Calculated properties

r²SCAN predicts that an O atom (bonded to 1 In, 1 Ga and 1 Zn; 2.80 Å from the defect) at interstitial H (charge -1; as a hydroxyl; nearest metals Zn at 2.4 Å, Zn at 2.4 Å, Ga at 2.8 Å, In at 2.9 Å and Ga at 3.0 Å) in amorphous In-Ga-Zn oxide (In:Ga:Zn = 2:1:1) (remark: not checked against measurements; a learned potential made the glass; it may ionize in a larger cell; metals trap two of the electrons, and in HSE06 such forms are almost never as stable as charge +1; without the cell's charged background, about 0.2 eV higher per unit of positive charge; with the core hole its sign may differ) has an initial-state contribution to the O 1s binding energy shift from the average over O atoms in the defect-free film of -0.22 eV and an initial-state ΔBE(O 1s) vs. the same atom without the defect of -0.06 eV.